First-principles data

Formula & Symmetry & Functional & Electron density-of-states effective mass [m0] & N$_C$ (300 K) [cm^-3] & E(next same-spin CB) − E(lowest CB) [eV] & Energy distance to the bottom of the conduction band of opposite spin [eV] & Hole effective mass m$_p$* [m0] & Density of states effective mass of holes [m0] \\
\hline
Ba2 O6 Ta1 Yb1 & I4/m & r2SCAN & 6.7 & 4.4e+20 & 2.73 & 2.61 & 3.8 & 3.8 \\